We ran LDA on RuB2-type B$_2$Os (at 1.5 GPa) and found that its density of states N(E) averaged over approximately E$_F$ ± 0.2 eV is 0.206 states/eV per atom.
We ran LDA (VWN) on PdAuIn (Imma) and found that its density of states N(E) averaged over approximately E$_F$ ± 0.2 eV is 0.245 states/eV per atom.
When Co$_3$IrZr$_2$ (R-3m) is calculated with MN12-L, the density of states N(E) averaged over approximately E$_F$ ± 0.2 eV is 1.081 states/eV per atom.
When CsAgAsCl6 (C2) (+0.5% uniaxial strain along [001]) is calculated with WC (remark: doubtful: the average over energy may be far from the value at the Fermi level itself, and can even change the other way), the density of states N(E) averaged over approximately E$_F$ ± 0.2 eV is 0.579 states/eV per atom.
When Pd$_2$Ta (Immm) (+3.6% biaxial strain in the (001) plane) is calculated with HSE06 (remark: doubtful: the average over energy may be far from the value at the Fermi level itself, and can even change the other way), the density of states N(E) averaged over approximately E$_F$ ± 0.2 eV is 0.460 states/eV per atom.
When Al$_5$Ta$_3$ (Cmmm) is calculated with MS2, the density of states N(E) averaged over approximately E$_F$ ± 0.2 eV is 0.489 states/eV per atom.
We ran MS2 on Cu$_2$P$_2$PbSr (P-3m1) (on the lattice of SrPbCu2As2) and found that its density of states N(E) averaged over approximately E$_F$ ± 0.2 eV is 0.189 states/eV per atom.
When Si$_6$Ta$_2$W (C222) is calculated with r2SCAN-L, the density of states N(E) averaged over approximately E$_F$ ± 0.2 eV is 0.266 states/eV per atom.
We ran vdW-DF3-opt1 on Ni$_5$SbSn (P4/mmm) (on the lattice of Pt5SnSb) and found that its density of states N(E) averaged over approximately E$_F$ ± 0.2 eV is 0.775 states/eV per atom.
When Ti3PdAg2 (P4/mmm) is calculated with LDA, the density of states N(E) averaged over approximately E$_F$ ± 0.2 eV is 1.372 states/eV per atom and the largest local spin magnetic moment μ$_{spin}$ is 0.000 Bohr magnetons.
We ran r2SCAN+rVV10+SOC on Rh7Ga (Fm-3m) and found that its density of states N(E) averaged over approximately E$_F$ ± 0.2 eV is 0.982 states/eV per atom.
When AgMgSn (F-43m) is calculated with vdW-DF, the density of states N(E) averaged over approximately E$_F$ ± 0.2 eV is 0.357 states/eV per atom, the mean Fermi velocity ⟨v$_F$⟩ is 9.834 10⁵ m/s, the unscreened plasma energy averaged over polarisation directions is 6.585 eV and the direction-averaged resistivity scaling figure of merit (ρ$_{0λ}$) is 12.04 10⁻¹⁶ Ω m².
We ran PBEsol on Al$_3$Cu$_2$ (P-3m1) (-1% uniaxial strain along [11-20]) and found that its density of states N(E) averaged over approximately E$_F$ ± 0.2 eV is 0.248 states/eV per atom, its total energy per atom referenced to zero strain is 0.577 meV atom⁻¹ and its uniaxial tensile stress (negative in compression) is -1.332 GPa.
When MgPPd$_5$ (P4/mmm) is calculated with MS-B86bl, the density of states N(E) averaged over approximately E$_F$ ± 0.2 eV is 0.363 states/eV per atom.
We ran PBEsol on GaSiTi (Cmcm) (-2.4% biaxial strain in the (001) plane) and found that its density of states N(E) averaged over approximately E$_F$ ± 0.2 eV is 0.490 states/eV per atom, its total energy per atom referenced to zero strain is 13.18 meV atom⁻¹ and its mean in-plane stress σ$_∥$ (positive = tensile) is -6.431 GPa.
We ran r2SCAN on AgAuInMg (F-43m) and found that its density of states N(E) averaged over approximately E$_F$ ± 0.2 eV is 0.218 states/eV per atom, its mean Fermi velocity ⟨v$_F$⟩ is 13.81 10⁵ m/s, its unscreened plasma energy averaged over polarisation directions is 7.722 eV and its direction-averaged resistivity scaling figure of merit (ρ$_{0λ}$) is 11.73 10⁻¹⁶ Ω m².
We ran r2SCAN on Cu3Al5 (Amm2) and found that its density of states N(E) averaged over approximately E$_F$ ± 0.2 eV is 0.307 states/eV per atom.
When IrPdIn (C2/m) is calculated with r2SCAN, the density of states N(E) averaged over approximately E$_F$ ± 0.2 eV is 0.702 states/eV per atom, the unscreened plasma energy averaged over polarisation directions is 3.287 eV and the direction-averaged resistivity scaling figure of merit (ρ$_{0λ}$) is 15.03 10⁻¹⁶ Ω m².
We ran PBEsol on NiSn (P6$_3$/mmc) and found that its density of states N(E) averaged over approximately E$_F$ ± 0.2 eV is 0.522 states/eV per atom, its mean Fermi velocity ⟨v$_F$⟩ is 6.932 10⁵ m/s, its unscreened plasma energy averaged over polarisation directions is 7.022 eV, its Drude plasma frequency for light polarized in the basal plane is 7.738 eV, its free-carrier plasma energy in the c direction is 5.310 eV and its direction-averaged resistivity scaling figure of merit (ρ$_{0λ}$) is 8.375 10⁻¹⁶ Ω m².
We ran PBEsol on ScCdPd4 (F-43m) (on the lattice of ScCdNi4) and found that its density of states N(E) averaged over approximately E$_F$ ± 0.2 eV is 0.305 states/eV per atom.